Computed values

polar orthorhombic HfO2 (space group Pca2_1) with 6.25% of the cations replaced by Al and 3.12% of the anions replaced by F (stress-free, one quasi-random Hf30Al2O62F2 cell) was studied in r2SCAN+rVV10 (remark: not checked against measurements), where its tr(ε∞)/3 equals 4.58.
Within rev-vdW-DF2//r2SCAN+rVV10, Mo(CO)6 adsorbed on a full inhibitor layer of 1-hexyne (bound by BuCCH → C6H9* + ½ H2; 5.4 per nm²), less one molecule per cell, on W(110) (clean surface) (1.48 nm² cell) (remark: not checked against measurements; its electronic state is in doubt) is found to have an E_ads of the molecule (negative = bound) of -0.34 eV.
Within r²SCAN, wurtzite AlN with Mg on 8.33% of the cation sites and Hf on 8.33% of the cation sites (stress-free, one quasi-random Al40Mg4Hf4N48 cell) (remark: not checked against measurements) is found to have a unit-cell edge length a of 3.175 Å and a cell length c of 5.008 Å.
Within r2SCAN+rVV10, CoCp2 adsorbed on fluorinated monoclinic HfO2(001), with 7.6 bridging F per nm² (coverage 0.95 per nm², intact) (remark: one of several forms of this termination; the surface is metastable, as it has a lower form) is found to have an adsorbate net charge from Bader analysis of 0.15 e, a vacuum-level change caused by the adsorbate of -1.15 eV and a modulus of the adsorbate's Hirshfeld-projected spin magnetic moment of 0.92 Bohr magnetons.
An Al atom (bonded to 2 C and Cl, and to 2 Ru and Al of the surface) of intact adsorbed AlMe2Cl on bare RuAl(110) (coverage 1.00 per nm²) was studied in RPBE ΔSCF on r2SCAN+rVV10 geometries (remark: its lab check passed, but had no case like this; at best metastable, as a reacted form is lower), where its aluminum 2p3/2 core-electron binding energy shift (ΔCEBE) from the same level in the substrate equals 1.25 eV.
CHC(O)CCO* on Ir(211) was studied in r2SCAN+rVV10//rev-vdW-DF2 (remark: the same calculation in rev-vdW-DF2 missed its lab check), where its formation energy w.r.t. CH4(g) + H2O(g) + H2(g) equals 5.61 eV.
Within r2SCAN on HSE06 geometries, a Mn_Zn center in zinc monoxide (charge +2, spin 3/2, about Cs symmetry, nucleus: O with 1 Mn at 1.77 Å and 3 Zn at 2.13 to 2.14 Å, 1.77 Å from the atom with the most spin) is found to have a ¹⁷O quadrupole coupling constant of -4.36 MHz and a Voronoi atomic spin population ρ of 0.029 electrons.
gaseous TiCp⁻ (anion of: (cyclopentadienyl)titanium) was studied in ωB97M-V//ωB97X-D3(BJ) (remark: a ground state's spin is unsure), where its ground-state multiplicity equals 3.
The (F_O–F_O) defect complex in disilicon dinitride oxide (No. 36) (charge 0, atom: F with 1 Si at 1.75 Å, part of the defect) was studied in PBEsol ΔSCF on r2SCAN geometries (remark: such values missed their lab check, which had only other elements), where its F 1s core-level binding energy shift relative to substitutional F on the O site in charge state +1 equals -4.86 eV.
the reaction H3PO4 + GeF3(OSiH3) → P(O)(OH)2(OGeF3) + SiH3(OH) in aqueous solution (undissociated molecules at 1 mol/L in pure water, no explicit solvent) was studied in r2SCAN-D4/SMD//B3LYP-D4 (remark: checked against only a few measurements), where its Gibbs free energy of reaction at 25 °C equals 18.2 kJ/mol.
dissociative electron attachment to gas-phase ClF3 yielding F⁻ and ClF2 was studied in B2GP-PLYP-D3(BJ)//ωB97X-D3(BJ) (remark: not checked against measurements), where its minimum energy thermochemically required for the reaction at 0 K equals -1.50 eV.
Within r2SCAN+rVV10, a tetragonal PbZr0.5Ti0.5O3(001) thin film (space group P4mm) with copper (001) top and bottom electrodes shorted together (17 cation planes thick, ending in (Zr,Ti)O2, ordered alloy, fcc Cu strained to fit the film, abrupt single-domain model, planes counted from the interface that the polarization points away from) (remark: not checked against measurements) is found to have a layer-resolved density of states at EF for cation layer 1 of 0.030 per eV per cation, a layer-resolved density of states at EF for cation layer 2 of 0.0071 per eV per cation, a layer-resolved density of states at EF for cation layer 3 of 0.0022 per eV per cation, a layer-resolved density of states at EF for cation layer 4 of 0.00013 per eV per cation, a layer-resolved density of states at EF for cation layer 5 of 7.5e-05 per eV per cation and a layer-resolved density of states at EF for cation layer 6 of 4.4e-06 per eV per cation.
gaseous SiH2FCl (name: chlorofluorosilane) was studied in PBE0-D3(BJ)//ωB97X-D3(BJ) (remark: this method's mean absolute error is over its lab check's limit; the ion is at best metastable), where its adiabatic electron affinity Eea equals -0.05 eV.
Within r2SCAN+rVV10, the reaction Si-O + NH3 → Si-NH2 + H-O of one molecule with one Si-O bond in phosphorus-doped oxide (PSG) with 1 P per 8 Si (Si32P4O74 cell) (at one 1.61 Å bond picked as typical, with the attacked Si bonded to 4 O, and the leaving O to 2 Si at an angle of 156° to the bond, in the product) (remark: the glass is a bond-switching model; other bonds change too; the attacked bond doesn't fully break) is found to have an interatomic distance from the attacked Si center to the leaving-group O of 1.84 Å, a distance from the molecule-derived N to the attacked Si site of 1.86 Å, a N–H distance (N from the molecule, H the transferred atom) of 3.21 Å and a r(leaving O···transferred H) of 0.99 Å.
Within HSE06-D3(BJ)//r2SCAN+rVV10, the etch step (*N)2SiF2 + HF(g) + NH3(g) → (*N)SiF3 + *NH + NH3(g) (HF breaking the Si-N back bond, with NH3 as the proton's relay; once the site has reacted with 1 HF; the site also has a dative bond to *NH2) on β-phase Si3N4 (0001) surface functionalized with OH at 6.0 groups/nm² and NH at 6.0 groups/nm² (1.50 nm² cell) (remark: r2SCAN+rVV10 missed its lab check on barriers; a higher saddle may lie on the way; a lower path may exist; the saddle covers only a later part of the step; the surface is metastable, as it has a lower form) is found to have a ΔE‡ measured from the separated reactants of 0.07 eV.
Within r2SCAN+rVV10, the reaction WCl5 → WCl4* + Cl* (with one of the surface's O pulled off it and onto the W, so that the unit has no bond to the surface) on Cu2O(100) slab with 5.6 bridge-bonded OH per nm² (native Cu oxide model) (1.43 nm² cell) (remark: this method missed its lab check on barriers; a lower path may exist; a lower, reacted state exists; an electron probably moves on adsorption; includes a rearrangement of the surface) is found to have an Ea from the adsorbed state of 0.44 eV.